Calculated properties

## 4H-SiC, F_i-Mg_Si, Si(k) site, total magnetization 1 μ_B (q = 0) and 0 μ_B (q = -1)
HISS + one-dimensional multiphonon theory with HSE06 coupling results
remark: from an extrapolated curve; other routes probably dominate; such values missed their lab check badly, and real capture can be far faster
direct nonradiative multiphonon hole capture cross section at room temperature, initial charge state -1: 2e-16 cm²

## tetragonal SrTiO3, point defect Hg_Ti, μ_tot(q = 0) = 0 μB, μ_tot(q = -1) = 1 μB, q = 0 in a metastable atomic configuration
DD-r2SCAN + one-dimensional multiphonon theory with HSE06 coupling results
remark: one charge is never the lowest (negative U); depends on the cell's size; may include a distortion of the host itself; other routes probably dominate; such values missed their lab check badly, and real capture can be far faster
direct nonradiative multiphonon hole capture cross section at room temperature, initial charge state -1: 6.8e-15 cm²

## alpha-Al2O3 [R-3c], point defect Hg_Al, total spin moment of 2 μB in the +1 charge state and 1 μB in the 0 charge state
HISS + one-dimensional multiphonon theory with HSE06 coupling results
remark: such values missed their lab check badly, and real capture can be far faster
direct nonradiative multiphonon hole capture cross section at room temperature, initial charge state 0: 3.4e-18 cm²

## baddeleyite-type HfO2, V_O-Al_Hf, O site with 3 Hf ligands, mean bond length 2.08 Å, net spin moment 0 μB when the charge is +1 and 1 μB when it is 0
r2SCAN + one-dimensional multiphonon theory with HSE06 coupling results
remark: near or past the s-wave limit, so it only shows fast capture; such values missed their lab check badly, and real capture can be far faster
electron capture cross section by direct multiphonon emission at room temperature for the defect in charge state +1: 6.6e-14 cm²

## w-AlN, point defect Pd_Al, total spin moment of 2 μB in the +1 charge state and 3 μB in the 0 charge state
DD-r2SCAN + one-dimensional multiphonon theory with HSE06 coupling results
remark: such values missed their lab check badly, and real capture can be far faster
direct nonradiative multiphonon hole capture cross section at room temperature, initial charge state 0: 9.8e-17 cm²